Simulation summary

crystal & system & theory & remark & transition-state energy relative to the separated reactants [eV] & activation barrier from the adsorbed state [eV] \\
\hline
amorphous SiO$_{2}$ with 4.1 OH/nm² & reaction O-H* + Hf(NMe2)4 → O-Hf(NMe2)3* + HNMe2 (Hf(NMe2)4 = tetrakis(dimethylamido)hafnium) at a full inhibitor layer of acetic acid (bound by AcOH + OH* → C2H3O2* + H2O; 3.4 per nm²), less one molecule per cell,, 1.45 nm² cell & HSE06-D3(BJ)//r2SCAN+rVV10 & not checked against measurements; from a constrained structure, not a true saddle; one patch of a glass that a learned potential made; the slab has a lower form & -0.81 & 0.08 \\